First-principles data

Compound, Space group, Case, Theory, Result
Ag2CdO4, #88, -, r²SCAN, energy above hull 0.0 meV/atom; cohesive energy 3.06 eV/atom; density 7.52 g/cm³
Er(SeO3)F, #14, T/K = 300, r²SCAN, median free path (heat carriers) 26 nm; median speed (heat carriers) 2.3 km/s; median lifetime (heat carriers) 8.3 ps
ZnMnCr2F8, C2/m, -, r²SCAN+U, mean on site force constant (Zn) 165 N/m; mean on site force constant (Mn) 157 N/m; mean on site force constant (Cr) 240 N/m; mean on site force constant (F) 106 N/m
SrGeOSe2, P212121, electrons, HSE06+SOC, Seebeck coefficient at 600 K (doping 1e+18 per cm³) -440 μV/K; Seebeck coefficient at 600 K (doping 1e+19 per cm³) -248 μV/K; Seebeck coefficient at 600 K (doping 1e+20 per cm³) -94 μV/K; Seebeck coefficient at 600 K (doping 1e+21 per cm³) -65 μV/K